With scalar-relativistic Hartree-Fock, we obtain for the Sr + Pt system (two neutral atoms in free space) (most stable electronic state found, E = 0 for the dissociated atoms) (remark: not checked against measurements; lacks spin-orbit coupling, which matters here) an E_int at R = 1.1 Å of 150.9 eV, an E_int at R = 1.2 Å of 95.34 eV, an E_int at R = 1.3 Å of 60.62 eV, an E_int at R = 1.4 Å of 38.56 eV, an E_int at R = 1.5 Å of 24.36 eV and an E_int at R = 1.6 Å of 15.23 eV.